Simulation summary

At the DFT-r2SCAN level, Cs2LiInCl6 [R-3m, #166] shows a mean electron effective mass of 0.83 m_e.

At the PBE+D3 level, monoclinic In2Ge2O7 (uniaxially strained by +2.4% along [001], zero transverse strain) shows a mean electron effective mass of 0.23 m_e.